Simulation summary

C3H12AlN in R3m
functional: HSE06+D3
calculated E_gap: 6.71 eV

C6H6Te6 in P21/c
functional: r²SCANh
calculated E_gap: 2.56 eV

ZrPt2Ni in I4/mmm
functional: PBEsol
c13: 179.8 GPa
c33: 339.1 GPa
c44: 109.2 GPa
VRH Poisson's ratio: 0.317
aggregate compressional wave velocity VP: 4.885 km/s
S-wave velocity of the polycrystalline material: 2.529 km/s

ScFe2CoC in P4/mmm
functional: HSE06
DOS within ~0.2 eV of EF: 0.295 states/eV per atom
spin polarisation near the Fermi level: -69.08 %
largest atomic spin magnetic moment: 2.804 μ_B